Compound & Space group & Functional & Calculated band gap [eV] \\
\hline
Hg$_2$P$_2$Se$_6$ & R-3 & HSE06+D3 & 1.7 \\
Cd$_2$SiTe$_4$ & I-4 & GW (G0W0@r2SCAN) & 2.1 \\
TlGeBrF$_2$ & P2$_1$/m & HSE & 3.8 \\
SrZnSn$_2$O$_6$ & C2/m & HSE & 4.2 \\